crystal & space group & functional & remark & absorption threshold for vertical transitions at α = 1 μm⁻¹ [eV] & calculated offset of the absorption onset above the band gap [eV] & absorption threshold for vertical transitions at α = 10 μm⁻¹ [eV] & α_direct at λ = 589 nm [per μm] & ideal solar cell efficiency η (thickness L = 0.5 μm, direct absorption) [%] \\
\hline
Cs2Cr(NO3)5 & P3221 & r²SCAN+U shifted to the HSE06 gap & - & 4.98 & 0.23 & 5.25 & 0.00 & 0.0 \\
GeO₅PaRb & C2/c, no. 15 & r²SCAN shifted to the HSE06 gap+SOC & - & 5.30 & 0.40 & 5.96 & 0.00 & 0.0 \\
SrPb2MgCl8 & P2/m & r²SCAN+rVV10 shifted to the HSE06 gap & - & 4.99 & 0.35 & 5.13 & 0.00 & 0.0 \\
Al₄FeO₇ & Cmcm, no. 63 & r²SCAN+U shifted to the HSE06 gap & - & 5.06 & 1.92 & 6.13 & 0.00 & 0.4 \\
Br₂Cl₄Fr₂Po & I4/mmm, no. 139 & r²SCAN+rVV10 shifted to the HSE06 gap & - & 3.92 & 0.38 & 3.98 & 0.00 & 0.1 \\
NiO₆Sr₄ & R-3c, no. 167 & r²SCAN+U shifted to the HSE06 gap & - & 2.94 & 0.05 & 3.02 & 0.00 & 5.4 \\
CsBiSiO4 & P21/m & r²SCAN shifted to the HSE06 gap & - & 4.90 & 0.05 & 5.63 & 0.00 & 0.0 \\
melilite-type Ge₂OS₆Sr₂Zn & - & r²SCAN shifted to the HSE06 gap & - & 3.73 & 0.14 & 4.49 & 0.00 & 0.5 \\
LiCdScF6 & P-31c & r²SCAN shifted to the HSE06 gap & - & 8.15 & 0.45 & 8.46 & 0.00 & 0.0 \\
C6H9F6NdO9 & P-1 & r²SCAN+rVV10 shifted to the HSE06 gap & 4f levels left out & 6.60 & 0.19 & 7.27 & 0.00 & 0.0 \\
Ag₂BaBr₈Zr & P-1, no. 2 & r²SCAN+rVV10 shifted to the HSE06 gap & - & 2.81 & 0.09 & 3.72 & 0.00 & 6.5 \\
K2ZrI2Cl4 & I4/mmm & r²SCAN+rVV10 shifted to the HSE06 gap & - & 3.66 & 0.02 & 3.88 & 0.00 & 0.7 \\
Sr2ZnMnO2S2 & P3m1 & r²SCAN shifted to the HSE06 gap & - & 3.65 & 0.39 & 3.96 & 0.00 & 1.0 \\
Br₄CaGe & C2/m, no. 12 & r²SCAN+rVV10 shifted to the HSE06 gap & - & 3.63 & 0.25 & 4.24 & 0.00 & 0.7 \\
C₁₁H₁₀N₂O₂ & Cc, no. 9 & r²SCAN+rVV10 shifted to the HSE06 gap & - & 4.24 & 0.06 & 5.17 & 0.00 & 0.0 \\
51R-CSi & - & r²SCAN shifted to the HSE06 gap & - & 4.63 & 1.74 & 5.41 & 0.00 & 0.0 \\
CsMoO₇P₂ & P2₁/c, no. 14 & r²SCAN+U shifted to the HSE06 gap & - & 4.19 & 0.08 & 6.12 & 0.00 & 0.0 \\
AgCoF₃ & P-1, no. 2 & r²SCAN+U shifted to the HSE06 gap & - & 3.88 & 1.08 & 5.32 & 0.00 & 0.7 \\
RbNbOBr4 & C2 & r²SCAN+rVV10 shifted to the HSE06 gap & - & 2.89 & 0.02 & 2.97 & 0.00 & 5.9 \\
C7H5Cl2NO2 & P212121 & r²SCAN+rVV10 shifted to the HSE06 gap & - & 4.72 & 0.02 & 4.72 & 0.00 & 0.0 \\
CsNa₅Se₃ & Cmcm, no. 63 & r²SCAN+rVV10 shifted to the HSE06 gap & - & 2.96 & 0.06 & 3.94 & 0.00 & 5.0 \\
CaGe₂O₅ & Pbam, no. 55 & r²SCAN shifted to the HSE06 gap & - & 5.07 & 0.19 & 6.02 & 0.00 & 0.0 \\
AgRb₃Te₂ & R-3c, no. 167 & r²SCAN+rVV10 shifted to the HSE06 gap & - & 3.22 & 0.44 & 3.71 & 0.00 & 2.5 \\
O₇TeThW & P2₁/c, no. 14 & r²SCAN shifted to the HSE06 gap & - & 4.85 & 0.27 & 5.31 & 0.00 & 0.0 \\